Calculated properties

compound	symmetry	case	method	remark	result
MnSbS2Br	No. 12	-3% biaxial strain parallel to (001)	LDA	-	maximum spin magnetic moment on a single atom 4.632 μ_B; strain energy 13.79 meV/atom; average of the two in-plane principal stresses (tension taken as positive) -3.550 GPa
SeBr3	No. 8	under 1 GPa pressure	LDA	-	calculated smallest direct gap 1.451 eV
V5Pd	No. 12	-	MEAM (force field)	doubtful: it relaxed to a cell whose proportions differ from the given one's by over 8%	lowest zone-center optical phonon frequency (negative if imaginary) 152.1 1/cm
BeO	Fm-3m	-	PBEsol+D3(BJ)	doubtful: it includes the strain energy of another functional's geometry	total energy with respect to the P42/mnm structure 199.1 meV/atom